Computed values

tetragonal Fe<sub>2</sub>As, (100)-oriented surface, 3.7 Å thick by DFT-PBE → E<sub>surf</sub> 1.1 J/m^2
Ga<sub>2</sub>PAs (space group C2/m, #12), (110)-oriented surface, 7.6 Å thick by PET-OMat-S (machine-learned potential) → E<sub>surf</sub> 0.7 J/m^2
CrMo<sub>3</sub>C<sub>2</sub>N<sub>2</sub> (space group P-6m2, #187), (11-20)-oriented surface, 7.1 Å thick by PET-OMAD-S (machine-learned potential) → E<sub>surf</sub> 2.8 J/m^2
LiPbOI (space group C2/m, #12), (010)-oriented surface, 6.1 Å thick by DFT-PBE → E<sub>surf</sub> 0.2 J/m^2
Ga3As2Sb (space group P3m1), (11-20) surface, 6.2 Å film by SevenNet-0 (machine-learned potential) → E<sub>surf</sub> 0.4 J/m^2
B20 MnSi, (001)-oriented surface, 8.9 Å thick by WC (remark: doubtful: it includes the strain energy of another functional's geometry) → E<sub>surf</sub> 2.5 J/m^2
fluorite-type CoSi2 (space group Fm-3m), (110) surface, 3.8 Å film by DFT (LDA) (remark: doubtful: it includes the strain energy of another functional's geometry) → E<sub>surf</sub> 2.0 J/m^2
LaY4N5 (space group R-3m), (11-20) surface, 5.3 Å film by r2SCAN+rVV10 → E<sub>surf</sub> 2.7 J/m^2
CdZn<sub>2</sub>O<sub>3</sub> (space group C2, #5), (100)-oriented surface, 15.3 Å thick by MACE-MPA-0 (machine-learned potential) → E<sub>surf</sub> 0.8 J/m^2
TiAl<sub>4</sub> (space group Immm, #71), (001)-oriented surface, 21.1 Å thick by DFT (LDA) (remark: doubtful: it includes the strain energy of another functional's geometry) → E<sub>surf</sub> 1.5 J/m^2
HfSnO<sub>4</sub> (space group Cmmm, #65), (100)-oriented surface, 10.1 Å thick by DFT (LDA) → E<sub>surf</sub> 1.3 J/m^2
BaSrPI (space group R3m, #160), (11-20)-oriented surface, 6.9 Å thick by MACE-MPA-0 (machine-learned potential) → E<sub>surf</sub> 0.6 J/m^2
monoclinic Cs2PdI2F4 (space group C2/m), (100) surface plane, 8.8 Å film by DFT-PBE → E<sub>surf</sub> 0.1 J/m^2
Ti<sub>2</sub>PdZn (space group P4/mmm, #123), (110)-oriented surface, 9.0 Å thick by PET-OMAD-S (machine-learned potential) → E<sub>surf</sub> 1.6 J/m^2
InAlP2 (space group P-4m2), (100) surface, 6.0 Å film by DFT-r2SCAN → E<sub>surf</sub> 0.9 J/m^2
TiNb<sub>2</sub>Al<sub>9</sub> (space group C2/m, #12), (100)-oriented surface, 20.4 Å thick by r2SCAN+rVV10 (remark: doubtful: it includes the strain energy of another functional's geometry) → E<sub>surf</sub> 2.0 J/m^2
Ti2Ga (space group P63/mmc), (10-10) surface, 3.9 Å film by PET-MAD-S 1.6 (machine-learned potential) → E<sub>surf</sub> 2.3 J/m^2
hexagonal Na<sub>3</sub>P, (0001)-oriented surface, 8.8 Å thick by DFT (LDA) → E<sub>surf</sub> 0.4 J/m^2
Fe3Al (space group Fm-3m), (110) surface, 4.0 Å film by MACE-MPA-0 (machine-learned potential) → E<sub>surf</sub> 2.0 J/m^2
NiS (space group P4<sub>2</sub>/mmc, #131), (101)-oriented surface, 8.5 Å thick by DFT (LDA) (remark: doubtful: it includes the strain energy of another functional's geometry) → E<sub>surf</sub> 0.9 J/m^2
MgZnO<sub>2</sub> (space group P4/mmm, #123), (110)-oriented surface, 10.6 Å thick by MACE-MPA-0 (machine-learned potential) → E<sub>surf</sub> 0.7 J/m^2
KLaTiO<sub>4</sub> (space group P4/nmm, #129), (100)-oriented surface, 9.5 Å thick by PET-MAD-S 1.6 (machine-learned potential) → E<sub>surf</sub> 0.9 J/m^2
wurtzite GaP (space group P63mc), (11-20) surface, 7.7 Å film by MS2 (remark: doubtful: it includes the strain energy of another functional's geometry) → E<sub>surf</sub> 0.8 J/m^2 [measured: GaP (zinc-blende, F-43m): surface energy = 1.9 J/m² ((110) face)]
isoferroplatinum (Pt<sub>3</sub>Fe), (111)-oriented surface, 6.7 Å thick by vdW-DF-cx (remark: not the ground state; doubtful: it includes the strain energy of another functional's geometry) → E<sub>surf</sub> 2.2 J/m^2